Computed values

We ran HSE06-D3(BJ)//r²SCAN+rVV10 with a CCSD(T) cluster correction on the reaction O-H* + SiMe2Cl2 → O-SiMe2Cl* + HCl (first ligand exchange) on SiO2 (amorphous, OH coverage 4.1 nm⁻²) (simulation cell of area 1.45 nm²) (remark: not checked against measurements; one patch of a glass that a learned potential made) and found that its adsorption energy E_ads of the reactant (negative = exothermic) is -0.89 eV, its E_rxn (non-interacting reactants to non-interacting products) is -0.47 eV, its ΔE (separated reactants → adsorbed products, before desorption) is -0.72 eV and its desorption energy of the gaseous byproduct is 0.25 eV.

When the etch step (*Ge)2(*GeF)GeF + Cl2(g) → (*Ge)2GeClF + *GeClF (Cl2 breaking the Ge-Ge dimer bond) on Ge(100)-2×1 with the dangling bond of every dimer atom saturated by one F (in-plane cell area of 1.28 nm²) is calculated with RPBE//r²SCAN+rVV10 (remark: not checked against measurements), the adsorption energy E_ads before reaction (negative = exothermic) is 0.14 eV and the reaction energy ΔE_r (product relative to isolated reactants) is -2.35 eV.

We ran HSE06-D3(BJ)//r²SCAN+rVV10 on the etch step (*N)2(*NH)SiF + HCl(g) → (*N)(*NH)SiClF + *NH (HCl breaking the Si-N back bond (to *N)) on (0001) surface of β-Si3N4 terminated by F (6.0 nm⁻²) and NH (6.0 nm⁻²) (in-plane cell area of 1.50 nm²) (remark: not checked against measurements) and found that its adsorption energy E_ads before reaction (negative = exothermic) is -0.28 eV, its reaction energy ΔE_r (product relative to isolated reactants) is 1.39 eV and its ΔE_r for the best of the sites examined (separated reactants to product) is 0.57 eV.

When the reaction Si-H* + SiH2(NEt2)2 → Si-NEt2* + SiH3(NEt2) (ligand's swap with surface hydrogen) on 2×1-reconstructed Si(100) surface with each dimer atom capped by a single hydrogen atom (simulation cell of area 1.18 nm²) is calculated with HSE06-D3(BJ)//r²SCAN+rVV10 (remark: not checked against measurements), the adsorption energy E_ads of the reactant (negative = exothermic) is -0.77 eV, the E_rxn (non-interacting reactants to non-interacting products) is 0.03 eV, the ΔE (separated reactants → adsorbed products, before desorption) is -0.55 eV and the desorption energy of the gaseous byproduct is 0.58 eV.